Relaxed structures from a DFT study of an O vacancy near the interface of nitrided SiO2 on the polar faces of 4H-SiC

They can include metastable forms and reference structures, such as a clean host or a free molecule. Learned potentials proposed many of the starting structures, and made any amorphous part.

A reaction's end (C83H4N13O61Si122, charge +1), relaxed in r2SCAN:
283
Lattice="11.0972 0 0 -0.4268 11.089 0 -0.4669 -0.38 26.8402" pbc="T T T"
C 8.005 0.704 0.532
C 2.047 2.053 0.718
C 3.306 7.283 0.693
C 0.22 7.946 0.682
C 10.146 2.935 0.798
C 6.354 6.515 0.757
N 5.021 1.376 0.924
C 1.233 5.057 0.869
N 8.389 8.785 0.883
N 5.419 9.565 0.864
N 2.465 10.248 0.937
N 10.559 10.97 0.894
N 7.111 3.607 0.964
N 4.208 4.282 0.975
N 9.265 5.823 1
Si 9.748 1.133 1.314
Si 5.042 7.852 1.289
Si 2.009 8.548 1.327
Si 10.06 9.287 1.3
Si 7.117 10.004 1.256
Si 1.593 0.32 1.37
Si 6.694 1.905 1.354
Si 3.776 2.587 1.372
Si 0.782 3.331 1.433
Si 8.792 4.137 1.434
Si 5.857 4.776 1.44
Si 2.961 5.513 1.435
Si 8.063 7.075 1.406
Si 4.153 10.757 1.368
Si -0.144 6.249 1.469
C 9.695 1.135 3.215
C 6.724 1.858 3.243
C 5.006 7.775 3.202
C 2.005 8.497 3.226
C 10.137 9.241 3.212
C 7.141 10.032 3.184
C 1.59 0.379 3.255
C 3.725 2.592 3.264
C 0.759 3.335 3.296
C 8.844 4.09 3.299
C 5.869 4.83 3.304
C 2.896 5.565 3.299
C -0.107 6.29 3.318
C 7.992 7.059 3.279
C 4.154 10.735 3.252
Si 6.288 0.143 3.882
Si 3.299 0.871 3.898
Si 0.312 1.606 3.891
Si 8.419 2.356 3.894
Si 5.439 3.092 3.904
Si 2.466 3.831 3.92
Si 10.559 4.564 3.927
Si 7.569 5.331 3.925
Si 4.596 6.065 3.911
Si 1.603 6.789 3.912
Si 9.701 7.541 3.909
Si 6.711 8.3 3.863
Si 3.721 9.008 3.868
Si 0.734 9.739 3.877
Si 8.849 10.489 3.85
C 6.285 0.144 5.785
C 3.299 0.878 5.792
C 0.308 1.612 5.783
C 8.421 2.357 5.787
C 5.441 3.099 5.793
C 2.456 3.839 5.803
C 10.557 4.575 5.806
C 7.567 5.33 5.806
C 4.59 6.069 5.798
C 1.596 6.797 5.802
C 9.697 7.543 5.796
C 6.704 8.289 5.773
C 3.719 9.009 5.777
C 0.736 9.741 5.776
C 8.844 10.486 5.758
Si 1.59 0.376 6.404
Si 9.697 1.116 6.399
Si 6.715 1.865 6.421
Si 3.736 2.606 6.417
Si 0.744 3.341 6.414
Si 8.841 4.09 6.411
Si 5.861 4.83 6.426
Si 2.884 5.57 6.42
Si -0.12 6.311 6.414
Si 7.987 7.057 6.421
Si 5.003 7.791 6.421
Si 2.016 8.519 6.426
Si 10.125 9.264 6.415
Si 7.137 10.005 6.41
Si 4.15 10.735 6.417
C 1.59 0.375 8.287
C 9.695 1.115 8.282
C 6.712 1.872 8.314
C 3.738 2.612 8.298
C 0.741 3.346 8.296
C 8.832 4.099 8.286
C 5.853 4.831 8.316
C 2.883 5.573 8.301
C -0.128 6.32 8.293
C 7.986 7.056 8.317
C 4.998 7.789 8.316
C 2.011 8.523 8.327
C 10.124 9.271 8.312
C 7.132 10.005 8.308
C 4.146 10.737 8.318
Si -0.112 -0.094 8.942
Si 7.991 0.64 8.943
Si 5.003 1.377 8.947
Si 2.039 2.09 8.896
Si 10.098 2.849 8.875
Si 7.135 3.603 8.943
Si 1.167 5.106 8.896
Si 9.271 5.816 8.936
Si 6.276 6.558 8.949
Si 8.417 8.784 8.947
Si 4.149 4.338 8.952
Si 3.292 7.291 8.962
Si 0.296 8.034 8.957
Si 5.426 9.507 8.954
Si 2.436 10.247 8.962
C 10.087 2.851 10.729
C 7.99 0.649 10.847
C 4.995 1.381 10.849
C 2.046 2.084 10.761
C 7.138 3.612 10.843
C 1.164 5.121 10.76
C 9.27 5.817 10.841
C 6.275 6.56 10.848
C 8.416 8.795 10.846
C -0.107 -0.081 10.853
C 4.147 4.343 10.864
C 3.28 7.287 10.873
C 0.28 8.034 10.87
C 5.418 9.5 10.861
C 2.428 10.245 10.88
Si 0.733 3.35 11.164
Si 8.865 4.082 11.448
Si 7.989 7.064 11.446
Si 1.592 0.41 11.513
Si 9.711 1.16 11.451
Si 6.701 1.888 11.457
Si 3.706 2.616 11.473
Si 5.863 4.838 11.485
Si 2.844 5.556 11.494
Si -0.124 6.293 11.492
Si 4.986 7.768 11.502
Si 1.985 8.512 11.498
Si 10.119 9.298 11.488
Si 7.123 10.016 11.472
Si 4.145 10.742 11.479
C 0.732 3.347 12.891
C 6.684 1.904 13.336
C 7.993 7.077 13.315
C 9.725 1.192 13.358
C 3.688 2.631 13.389
C 8.897 4.076 13.375
C 5.897 4.853 13.404
C 2.82 5.522 13.435
C -0.138 6.272 13.45
C 4.965 7.742 13.43
C 1.963 8.505 13.391
C 10.11 9.333 13.407
C 7.115 10.029 13.371
C 4.142 10.731 13.38
C 1.592 0.436 13.515
Si 0.358 1.861 13.918
Si 8.408 2.386 13.942
Si 2.211 3.758 13.904
Si -0.378 4.404 13.913
Si 7.65 5.353 13.937
Si 3.681 9.001 13.947
Si 6.264 0.179 13.973
Si 3.335 0.908 14.022
Si 5.42 3.153 14.003
Si 9.669 7.602 13.967
Si 6.695 8.28 13.988
Si 8.807 10.578 13.973
Si 4.543 5.985 14.062
Si 1.555 6.746 14.08
Si 0.714 9.765 14.088
C 0.733 3.329 15.214
H 6.703 8.269 15.471
O 8.4 2.238 15.592
O 7.902 5.483 15.564
O 3.475 8.952 15.576
O 8.568 10.78 15.625
N 6.325 0.441 15.736
O 3.649 0.99 15.652
O 4.527 5.705 15.71
N 9.48 7.804 15.685
N 5.376 3.138 15.778
N 1.592 6.801 15.861
N 0.724 9.448 15.851
Si 7.945 0.808 16.223
Si 5.067 1.495 16.297
H 0.718 3.308 16.304
Si 2.118 8.429 16.293
Si 8.935 6.357 16.449
O 10.299 5.472 16.731
Si 10.457 8.791 16.71
Si 4.984 4.53 16.75
Si 0.572 6.268 17.174
O 0 7.701 17.744
O 7.98 0.969 17.833
O 3.883 3.94 17.847
O 6.05 5.242 17.768
O 8.16 6.837 17.763
O 2.589 8.337 17.823
O 4.909 1.537 17.922
O 9.722 9.697 17.869
Si 6.81 6.438 18.544
O 1.135 5.655 18.593
Si 3.888 2.559 18.695
O 5.893 7.785 18.695
O 2.392 1.945 18.753
O 0.077 0.749 18.913
O 1.815 10.375 19.19
Si 9.948 10.475 19.239
Si 7.476 0.597 19.311
Si 2.357 8.849 19.315
O 5.919 10.503 19.321
Si 1.615 0.754 19.472
Si 5.421 8.972 19.699
O 8.408 10.76 19.83
O 7.386 5.908 19.964
Si 0.64 6.343 20.012
O 3.834 8.937 19.978
O 10.099 6.123 20.097
O 1.346 7.838 20.095
O 4.364 2.613 20.233
O 8.813 3.718 20.463
Si 8.757 5.366 20.649
O -0.505 9.879 20.632
H 8.214 10.388 20.857
Si 7.846 2.499 20.971
O 1.483 0.862 21.099
O 6.134 8.604 21.091
O 1.178 5.629 21.365
O 6.498 3.233 21.503
Si 5.065 2.491 21.673
Si 0.24 10.743 21.837
O 5.498 0.977 22.118
O 7.889 10.217 22.085
O 8.533 1.705 22.235
O 8.595 5.687 22.223
Si 6.7 9.111 22.48
O 10.602 0.23 22.794
O 4.093 3.045 22.809
O 1.263 9.926 22.778
Si 9.023 0.35 22.976
Si 1.318 5.732 22.97
O 7.428 7.918 23.193
Si 7.772 6.363 23.423
O 2.381 6.862 23.416
O 5.606 9.848 23.382
O 1.879 4.306 23.463
Si 5.363 0.22 23.557
O 6.399 5.549 23.669
O -0.055 6.088 23.73
O 3.797 0.115 23.819
Si 3.215 3.622 24.036
Si 2.07 10.319 24.147
O 8.543 0.004 24.474
O 4.624 7.281 24.616
O 8.659 6.45 24.749
O 6.133 0.957 24.789
O 4.183 4.663 24.796
Si 5.308 5.818 24.827
Si 3.023 7.47 24.763
O 2.578 9 24.891
O 1.566 0.11 25.115
O 2.676 2.492 25.052
Si 10.16 6.023 25.09
O -0.024 2.117 25.207
O 8.336 2.346 25.296
Si 7.603 0.886 25.512
O 10.041 4.443 25.462
Si 1.455 1.625 25.691
Si 9.781 2.893 25.83
O 2.578 6.674 26.109
O -0.293 7.145 26.104
O 6.136 5.868 26.201
H 0.818 4.683 26.62

A reaction's end (C83H4N13O61Si122, charge +1), relaxed in r2SCAN:
283
Lattice="11.0972 0 0 -0.4268 11.089 0 -0.4669 -0.38 26.8402" pbc="T T T"
C 7.999 0.696 0.535
C 2.038 2.049 0.714
C 3.297 7.282 0.694
C 0.214 7.942 0.685
C 10.139 2.932 0.797
C 6.35 6.51 0.755
N 5.015 1.372 0.924
C 1.225 5.053 0.868
N 8.383 8.781 0.887
N 5.413 9.561 0.866
N 2.458 10.244 0.939
N 10.553 10.965 0.898
N 7.105 3.603 0.968
N 4.202 4.279 0.974
N 9.259 5.819 1.004
Si 9.739 1.129 1.311
Si 5.036 7.848 1.283
Si 2.002 8.545 1.33
Si 10.054 9.283 1.3
Si 7.112 10.001 1.255
Si 1.586 0.317 1.366
Si 6.689 1.899 1.35
Si 3.768 2.583 1.366
Si 0.774 3.326 1.428
Si 8.785 4.132 1.432
Si 5.851 4.772 1.438
Si 2.954 5.51 1.431
Si 8.058 7.071 1.407
Si 4.147 10.753 1.365
Si -0.15 6.244 1.469
C 9.69 1.131 3.216
C 6.718 1.853 3.243
C 5 7.77 3.201
C 1.998 8.494 3.229
C 10.132 9.237 3.213
C 7.135 10.027 3.186
C 1.585 0.375 3.254
C 3.719 2.588 3.263
C 0.753 3.33 3.295
C 8.838 4.085 3.3
C 5.863 4.825 3.304
C 2.89 5.561 3.298
C -0.113 6.285 3.32
C 7.987 7.054 3.281
C 4.148 10.731 3.252
Si 8.843 10.485 3.849
Si 6.283 0.138 3.88
Si 3.293 0.867 3.896
Si 0.306 1.602 3.888
Si 8.413 2.351 3.892
Si 5.433 3.087 3.901
Si 2.46 3.826 3.916
Si 10.554 4.559 3.925
Si 7.564 5.326 3.924
Si 4.59 6.061 3.908
Si 1.597 6.785 3.91
Si 9.696 7.537 3.908
Si 6.706 8.296 3.862
Si 3.716 9.004 3.865
Si 0.728 9.736 3.876
C 6.28 0.139 5.785
C 3.294 0.873 5.792
C 0.304 1.607 5.783
C 8.416 2.352 5.788
C 5.437 3.094 5.793
C 2.452 3.834 5.802
C 10.553 4.57 5.806
C 7.562 5.325 5.807
C 4.585 6.064 5.798
C 1.592 6.792 5.802
C 9.692 7.538 5.797
C 6.699 8.284 5.774
C 3.715 9.005 5.777
C 0.731 9.737 5.777
C 8.84 10.481 5.759
Si 1.585 0.371 6.401
Si 9.693 1.111 6.397
Si 6.711 1.861 6.419
Si 3.731 2.601 6.414
Si 0.739 3.336 6.411
Si 8.837 4.085 6.41
Si 5.856 4.825 6.423
Si 2.88 5.565 6.417
Si -0.124 6.306 6.412
Si 7.982 7.052 6.419
Si 4.998 7.786 6.419
Si 2.011 8.515 6.423
Si 10.121 9.26 6.413
Si 7.132 10 6.408
Si 4.145 10.73 6.415
C 1.585 0.37 8.288
C 9.691 1.11 8.283
C 6.708 1.867 8.315
C 3.735 2.607 8.297
C 0.737 3.341 8.297
C 8.829 4.093 8.287
C 5.85 4.826 8.316
C 2.879 5.568 8.3
C -0.131 6.314 8.294
C 7.982 7.051 8.318
C 4.994 7.784 8.316
C 2.007 8.517 8.327
C 10.12 9.266 8.313
C 7.129 10 8.309
C 4.142 10.732 8.318
Si -0.116 -0.099 8.94
Si 7.988 0.635 8.941
Si 4.999 1.372 8.944
Si 2.036 2.085 8.893
Si 10.095 2.843 8.874
Si 7.132 3.598 8.941
Si 4.145 4.333 8.95
Si 1.165 5.101 8.894
Si 9.268 5.812 8.934
Si 6.273 6.553 8.947
Si 8.413 8.779 8.945
Si 3.289 7.286 8.959
Si 0.292 8.029 8.955
Si 5.422 9.502 8.952
Si 2.432 10.241 8.958
C 10.085 2.844 10.73
C 7.987 0.643 10.85
C 4.993 1.375 10.849
C 2.044 2.078 10.76
C 7.136 3.605 10.844
C 1.163 5.115 10.76
C 9.269 5.812 10.841
C 6.273 6.555 10.848
C 8.413 8.79 10.848
C -0.111 -0.086 10.854
C 4.146 4.338 10.864
C 3.278 7.281 10.872
C 0.277 8.03 10.872
C 5.415 9.495 10.862
C 2.424 10.239 10.878
Si 0.731 3.344 11.162
Si 8.864 4.077 11.441
Si 7.987 7.057 11.445
Si 1.589 0.405 11.509
Si 9.708 1.154 11.451
Si 6.698 1.882 11.455
Si 3.703 2.611 11.469
Si 5.862 4.833 11.484
Si 2.843 5.551 11.493
Si -0.124 6.287 11.491
Si 4.984 7.761 11.5
Si 1.982 8.506 11.496
Si 10.115 9.293 11.488
Si 7.12 10.009 11.47
Si 4.14 10.736 11.473
C 0.731 3.34 12.89
C 6.682 1.895 13.343
C 7.993 7.071 13.316
C 9.721 1.186 13.369
C 3.686 2.625 13.387
C 8.899 4.072 13.37
C 5.899 4.847 13.406
C 2.821 5.516 13.436
C 4.964 7.737 13.428
C 1.962 8.499 13.388
C 10.106 9.33 13.412
C 7.109 10.022 13.376
C 4.134 10.726 13.376
C 1.587 0.429 13.511
C -0.134 6.267 13.45
Si 0.361 1.855 13.919
Si 8.408 2.389 13.928
Si 2.211 3.753 13.901
Si -0.374 4.4 13.911
Si 7.654 5.347 13.936
Si 3.678 8.993 13.944
Si 6.248 0.167 13.963
Si 3.326 0.903 14.016
Si 5.415 3.149 14.002
Si 9.672 7.594 13.966
Si 6.692 8.269 13.99
Si 8.801 10.569 13.975
Si 4.544 5.981 14.062
Si 1.559 6.743 14.085
Si 0.714 9.758 14.089
C 0.736 3.32 15.213
H 6.703 8.26 15.473
O 3.627 0.987 15.648
O 8.386 2.248 15.6
O 7.933 5.462 15.56
O 3.481 8.957 15.571
O 8.53 10.786 15.644
N 6.291 0.428 15.747
O 4.54 5.707 15.711
N 9.495 7.791 15.681
N 5.372 3.132 15.777
N 0.728 9.441 15.846
N 1.613 6.802 15.865
Si 7.891 0.809 16.163
Si 5.028 1.501 16.306
H 0.729 3.299 16.303
Si 2.126 8.437 16.297
Si 8.972 6.339 16.441
O 10.336 5.454 16.721
Si -0.63 8.778 16.716
Si 4.999 4.534 16.75
Si 0.6 6.263 17.182
O 6.099 5.223 17.745
O 0.014 7.689 17.745
O 7.875 1.219 17.85
O 8.216 6.799 17.766
O 2.59 8.373 17.823
O 9.713 9.685 17.843
O 4.897 1.539 17.924
H 8.337 2.073 17.925
O 3.91 3.959 17.856
Si 6.854 6.421 18.531
O 1.159 5.655 18.602
Si 3.936 2.593 18.733
O 5.957 7.777 18.652
O 0.231 0.687 18.777
O 2.447 1.999 18.858
Si 9.986 10.503 19.199
Si 2.427 8.86 19.336
O 1.985 10.415 19.282
O 6.039 10.471 19.318
Si 1.682 0.754 19.501
Si 7.551 0.571 19.557
O 8.998 -0.062 19.723
Si 5.507 8.933 19.7
O 7.406 5.887 19.954
Si 0.671 6.36 20.021
O 3.921 8.891 19.953
O 10.126 6.138 20.099
O 1.407 7.839 20.095
O 4.51 2.687 20.23
O 8.833 3.742 20.511
O -0.438 9.85 20.55
Si 8.781 5.402 20.67
O 1.418 0.878 21.108
Si 7.897 2.546 21.128
O 6.178 8.519 21.089
O 1.192 5.641 21.377
Si 5.103 2.517 21.717
O 6.544 3.265 21.655
Si 0.218 10.701 21.805
O 5.495 0.985 22.119
O 7.686 10.365 22.084
O 8.597 5.763 22.227
O 8.636 1.784 22.355
Si 6.681 9.155 22.464
O 1.278 9.919 22.747
O 10.562 0.093 22.776
O 4.069 3.051 22.804
Si 8.992 0.309 22.962
Si 1.321 5.746 22.984
O 7.467 8.011 23.224
O 5.468 9.775 23.327
Si 7.771 6.448 23.428
O 2.384 6.877 23.426
Si 5.339 0.185 23.54
O 1.877 4.322 23.483
O 6.393 5.631 23.654
O -0.058 6.096 23.737
O 3.769 0.157 23.814
Si 3.213 3.632 24.045
Si 2.055 10.334 24.123
O 8.591 0 24.509
O 4.614 7.301 24.668
O 6.145 0.893 24.769
O 4.198 4.671 24.788
Si 5.31 5.841 24.829
O 8.654 6.474 24.76
Si 3.013 7.495 24.775
O 2.57 9.025 24.888
O 1.543 0.118 25.094
O 2.668 2.508 25.066
Si 10.149 6.027 25.092
O -0.036 2.13 25.204
O 8.305 2.348 25.316
Si 7.611 0.862 25.503
O 10.016 4.447 25.462
Si 1.442 1.629 25.681
Si 9.76 2.893 25.823
O 2.549 6.69 26.112
O -0.296 7.14 26.112
O 6.145 5.858 26.203
H 0.806 4.679 26.619

A reaction's end (C83H4N13O61Si122, charge +1), relaxed in HSE06:
283
Lattice="11.0972 0 0 -0.4268 11.089 0 -0.4669 -0.38 26.8402" pbc="T T T"
C 7.994 0.69 0.56
C 2.039 2.05 0.725
C 3.299 7.286 0.704
C 0.214 7.935 0.695
C 10.134 2.927 0.816
C 6.342 6.511 0.767
N 5.013 1.37 0.944
C 1.22 5.051 0.882
N 8.379 8.778 0.907
N 5.411 9.558 0.889
N 10.55 10.961 0.915
N 7.102 3.601 0.986
N 4.2 4.277 0.991
N 9.255 5.816 1.023
N 2.456 10.241 0.957
Si 9.738 1.122 1.333
Si 5.032 7.848 1.314
Si 1.999 8.542 1.349
Si 10.052 9.278 1.315
Si 7.108 9.995 1.281
Si 1.584 0.314 1.381
Si 6.685 1.897 1.373
Si 3.768 2.582 1.386
Si 0.773 3.324 1.443
Si 2.952 5.51 1.444
Si 8.053 7.069 1.424
Si 4.144 10.75 1.387
Si 8.781 4.13 1.453
Si 5.848 4.77 1.456
Si -0.155 6.242 1.489
C 9.686 1.127 3.228
C 4.997 7.769 3.219
C 1.996 8.492 3.242
C 10.13 9.233 3.223
C 7.132 10.024 3.201
C 1.582 0.374 3.264
C 6.715 1.851 3.257
C 3.716 2.587 3.275
C 0.75 3.328 3.305
C 8.835 4.082 3.314
C 5.86 4.824 3.317
C 2.886 5.561 3.308
C -0.117 6.283 3.334
C 7.981 7.052 3.293
C 4.145 10.728 3.268
Si 6.279 0.136 3.894
Si 3.29 0.865 3.907
Si 0.303 1.599 3.898
Si 8.41 2.348 3.904
Si 5.43 3.085 3.912
Si 2.457 3.826 3.925
Si 10.551 4.556 3.936
Si 7.56 5.324 3.936
Si 4.586 6.059 3.92
Si 1.594 6.783 3.922
Si 9.692 7.534 3.919
Si 6.702 8.293 3.877
Si 3.712 9.002 3.88
Si 0.725 9.733 3.886
Si 8.841 10.481 3.86
C 6.276 0.136 5.791
C 3.29 0.872 5.797
C 0.3 1.605 5.787
C 8.412 2.349 5.793
C 5.433 3.092 5.798
C 2.448 3.833 5.806
C 10.549 4.567 5.811
C 7.558 5.323 5.812
C 4.581 6.062 5.803
C 1.588 6.789 5.808
C 9.688 7.536 5.802
C 6.695 8.281 5.78
C 3.71 9.002 5.783
C 0.727 9.734 5.781
C 8.837 10.477 5.763
Si 1.581 0.368 6.404
Si 9.69 1.108 6.399
Si 6.707 1.858 6.422
Si 3.728 2.599 6.417
Si 0.736 3.334 6.414
Si 8.833 4.083 6.412
Si 5.852 4.823 6.428
Si 2.876 5.562 6.421
Si -0.128 6.303 6.416
Si 7.978 7.049 6.425
Si 4.994 7.783 6.425
Si 2.007 8.512 6.429
Si 10.117 9.257 6.417
Si 7.129 9.998 6.413
Si 4.141 10.728 6.419
C 1.581 0.366 8.283
C 9.687 1.106 8.277
C 6.704 1.864 8.311
C 3.731 2.606 8.294
C 0.734 3.339 8.295
C 8.825 4.092 8.284
C 5.845 4.824 8.315
C 2.876 5.565 8.299
C -0.136 6.312 8.292
C 7.978 7.048 8.317
C 4.989 7.78 8.316
C 2.003 8.514 8.326
C 10.116 9.263 8.31
C 7.124 9.997 8.306
C 4.137 10.729 8.315
Si -0.12 -0.102 8.936
Si 7.984 0.632 8.935
Si 4.994 1.369 8.939
Si 2.032 2.081 8.886
Si 10.089 2.84 8.866
Si 7.128 3.596 8.936
Si 4.141 4.33 8.95
Si 1.161 5.1 8.891
Si 9.265 5.808 8.933
Si 6.269 6.55 8.946
Si 8.409 8.776 8.941
Si 5.417 9.498 8.948
Si 3.284 7.283 8.959
Si 0.288 8.025 8.954
Si 2.426 10.238 8.955
C 2.039 2.073 10.747
C 10.079 2.841 10.715
C -0.116 -0.09 10.842
C 7.983 0.639 10.833
C 4.987 1.372 10.834
C 7.133 3.604 10.831
C 1.16 5.116 10.752
C 9.266 5.809 10.835
C 6.269 6.551 10.843
C 8.408 8.786 10.836
C 5.409 9.49 10.85
C 4.141 4.335 10.859
C 3.273 7.277 10.867
C 0.272 8.026 10.864
C 2.416 10.235 10.867
Si 0.727 3.341 11.14
Si 9.702 1.151 11.436
Si 6.694 1.879 11.435
Si 8.86 4.072 11.432
Si 7.984 7.055 11.434
Si 1.582 0.402 11.498
Si 3.697 2.607 11.457
Si 5.859 4.829 11.476
Si 2.838 5.548 11.491
Si -0.127 6.284 11.488
Si 4.979 7.758 11.494
Si 1.977 8.503 11.487
Si 10.109 9.29 11.476
Si 7.114 10.007 11.454
Si 4.133 10.733 11.457
C 0.726 3.338 12.864
C 9.717 1.183 13.341
C 6.676 1.893 13.308
C 7.991 7.069 13.301
C 7.102 10.019 13.345
C 4.126 10.721 13.35
C 3.678 2.621 13.367
C 8.897 4.063 13.351
C 5.898 4.84 13.395
C 2.816 5.512 13.434
C -0.137 6.263 13.446
C 4.959 7.731 13.419
C 1.955 8.497 13.377
C 10.098 9.327 13.392
C 1.579 0.428 13.488
Si 6.244 0.169 13.934
Si 0.35 1.852 13.889
Si 8.398 2.376 13.914
Si 2.201 3.745 13.88
Si -0.38 4.392 13.89
Si 7.659 5.342 13.917
Si 3.673 8.994 13.928
Si 3.32 0.897 13.993
Si 5.41 3.135 13.977
Si 9.668 7.595 13.953
Si 6.69 8.272 13.968
Si 8.79 10.57 13.952
Si 4.544 5.971 14.053
Si 1.558 6.746 14.081
Si 0.703 9.759 14.065
C 0.725 3.31 15.179
H 6.707 8.267 15.449
O 7.958 5.463 15.534
O 3.617 0.974 15.622
O 8.369 2.228 15.562
O 3.471 8.965 15.553
O 8.528 10.774 15.598
N 6.285 0.423 15.686
N 5.355 3.105 15.744
O 4.55 5.684 15.702
N 9.495 7.793 15.672
N 0.712 9.455 15.821
N 1.621 6.825 15.866
Si 7.894 0.799 16.169
Si 5.032 1.47 16.269
H 0.708 3.284 16.266
Si 2.111 8.47 16.28
Si 8.99 6.33 16.42
Si 5.008 4.493 16.718
O 10.36 5.463 16.708
Si -0.637 8.793 16.698
Si 0.605 6.288 17.174
O 6.138 5.136 17.706
O 0.014 7.709 17.732
O 7.849 0.968 17.778
O 3.93 3.937 17.847
O 8.227 6.764 17.753
O 2.558 8.484 17.815
O 9.731 9.703 17.847
O 4.888 1.505 17.893
Si 6.886 6.311 18.503
O 1.162 5.686 18.602
Si 3.998 2.583 18.734
O 5.955 7.625 18.694
O 0.32 0.657 18.797
O 2.518 2.017 18.999
Si 7.622 0.315 19.202
Si 10.034 10.506 19.205
O 6.066 10.281 19.304
Si 2.457 8.875 19.355
O 2.095 10.447 19.44
Si 1.732 0.761 19.585
Si 5.523 8.775 19.735
O 9.041 -0.08 19.78
O 7.454 5.765 19.917
Si 0.697 6.394 20.018
O 3.944 8.769 19.972
H 7.393 1.618 20.146
O 10.149 6.217 20.115
O 1.423 7.861 20.093
O 4.683 2.727 20.194
O -0.404 9.842 20.559
Si 8.827 5.512 20.721
O 8.97 3.84 20.787
O 6.207 8.416 21.138
O 1.377 0.898 21.174
Si 8.001 2.759 21.433
O 1.188 5.676 21.386
Si 5.122 2.555 21.725
O 6.569 3.336 21.792
Si 0.218 10.682 21.83
O 5.527 1.044 22.147
O 7.651 10.341 22.122
O 8.575 5.991 22.227
O 8.654 1.741 22.438
Si 6.629 9.148 22.496
O 10.542 0.021 22.802
O 4.033 3.082 22.753
O 1.286 9.92 22.772
Si 8.984 0.229 23.015
Si 1.306 5.769 22.993
O 5.377 9.794 23.267
O 7.376 8.082 23.394
Si 5.323 0.213 23.54
O 1.876 4.348 23.474
Si 7.754 6.532 23.498
O 2.337 6.913 23.455
O 6.423 5.636 23.69
O 3.754 0.212 23.806
O -0.079 6.072 23.753
Si 3.201 3.641 24.027
Si 2.067 10.357 24.135
O 8.586 -0.045 24.557
O 4.605 7.288 24.623
O 6.155 0.862 24.78
O 4.211 4.656 24.765
Si 5.302 5.84 24.834
O 8.665 6.503 24.802
Si 3.016 7.518 24.783
O 2.617 9.061 24.892
O 2.654 2.524 25.05
O 1.551 0.131 25.107
Si 10.15 6.02 25.121
O -0.035 2.138 25.222
O 8.313 2.316 25.327
Si 7.61 0.838 25.537
O 9.987 4.439 25.475
Si 1.444 1.64 25.693
Si 9.756 2.883 25.847
O 2.581 6.725 26.131
O -0.283 7.122 26.14
O 6.101 5.879 26.222
H 0.795 4.676 26.633
